DFT results

compound; system; functional; remark; result
amorphous In-Ga-Zn-O (In:Ga:Zn = 10:1:1); "In atom (with a share of the trapped electrons; neighbours O at 2.07, 2.08 and 2.20 Å; nearest metal Zn at 3.06 Å; 2.7 Å from the defect) at interstitial H (charge -1; as a hydroxyl; nearest metals In at 2.6 Å, In at 2.6 Å, In at 2.6 Å, In at 2.7 Å and In at 3.4 Å)"; LAK on r2SCAN geometries; "such values missed their lab check, which had only other elements; a learned potential made the glass; it may ionize in a larger cell; metals trap two of the electrons, and in HSE06 such forms are almost never as stable as charge +1"; "indium-115 quadrupolar coupling C_Q 234 MHz; EFG asymmetry parameter η 0.44"
InGaZnO₄ (amorphous, low density, 4.75 g/cm³); In atom (bonded to 6 O at 2.09 to 2.39 Å), no defects, quench #7; HSE06 on r2SCAN geometries; "such values missed their lab check, which had only other elements; a learned potential made the glass"; indium-115 quadrupolar coupling C_Q -238 MHz
amorphous In-Ga-Zn oxide (In:Ga:Zn = 2:1:2); "In atom (bonded to 5 O; 3.90 Å from the defect) at an O vacancy (charge 0; the missing O was bonded to 1 In, 1 Ga and 2 Zn; nearest metals Zn at 1.5 Å, Ga at 1.7 Å, In at 1.9 Å, Zn at 2.6 Å and Zn at 3.6 Å)"; LAK on r2SCAN geometries; "such values missed their lab check, which had only other elements; a learned potential made the glass; the sign means little, as η is near 1"; indium-115 quadrupolar coupling C_Q 155 MHz
In₂O₃ in the amorphous state; In atom (bonded to 5 O at 1.99 to 2.34 Å), no defects, quench #3; r2SCAN meta-GGA; "such values missed their lab check, which had only other elements; a learned potential made the glass"; "indium-115 quadrupolar coupling C_Q -327 MHz; EFG asymmetry parameter η 0.68"
amorphous In-Ga-Zn-O (In:Ga:Zn = 2:1:1); "In atom (bonded to 5 O; 3.97 Å from the defect) at an O vacancy holding two H (charge +2; as one H on metal and a hydroxyl; the missing O was bonded to 2 Ga and 1 Zn; nearest metals Ga at 1.8 Å, Ga at 1.9 Å, Zn at 2.1 Å, Ga at 2.5 Å and Ga at 3.7 Å)"; HSE06 on r2SCAN geometries; "such values missed their lab check, which had only other elements; a learned potential made the glass"; indium-115 quadrupolar coupling C_Q 252 MHz
amorphous In-Ga-Zn-O (In:Ga:Zn = 4:1:1); "In atom (neighbours O at 2.07, 2.13, 2.15, 2.16, 2.24 and 2.37 Å; nearest metal Zn at 2.94 Å; 2.81 Å from the defect) at interstitial H (charge +1; as a hydroxyl; nearest metals In at 2.5 Å, In at 2.6 Å, In at 2.8 Å, Ga at 3.1 Å and In at 3.1 Å)"; LAK on r2SCAN geometries; "such values missed their lab check, which had only other elements; a learned potential made the glass"; "indium-115 quadrupolar coupling C_Q 233 MHz; EFG asymmetry parameter η 0.75"
amorphous In-Ga-Zn-O (In:Ga:Zn = 3:1:2); "In atom (bonded to 5 O; to 6 O without the defect; 2.60 Å from the defect) at an O vacancy (charge +2; the missing O was bonded to 1 In, 1 Ga and 2 Zn; nearest metals Zn at 2.0 Å, Zn at 2.3 Å, In at 2.6 Å, Ga at 2.6 Å and In at 3.3 Å)"; LAK on r2SCAN geometries; "such values missed their lab check, which had only other elements; a learned potential made the glass"; indium-115 quadrupolar coupling C_Q 328 MHz